Calculated properties

At the PBEsol level, Hf2TiNbN4 in #10 shows a θD from the mean sound velocity of 608.2 K.
According to HSE06, RbHgAlF6 in #149 has a lowest Γ-point phonon frequency excluding acoustic modes (imaginary reported as negative) of 50.40 cm⁻¹.
At the MS0 level, In2Ga3P3Se3 in Pmm2 shows a volume per atom of 24.5 Å3/atom.
At the r2SCAN+D3(BJ) level, Ca2In2Se5 in P-3m1 shows a reciprocal of the direction-averaged inverse hole effective mass of 0.552 m_0.
At the vdW-DF2 level, ordered CdSe0.75S0.25 in #215 shows an alloy formation enthalpy from the F-43m parent compounds CdS and CdSe of 4.690 meV atom⁻¹.
According to HISS, tantalum diarsenide in #129 has a computed band gap of 0.00 eV.
At the PBEsol level, ordered Na0.5Li1.5BF5 in #12 (+0.5% biaxial strain in the (001) plane) shows a volume per atom of 11.0 Å3/atom.
At the HISS+SOC level, ordered RhBiSe0.75S0.25 in #146 shows a volume per atom of 20.3 Å3/atom.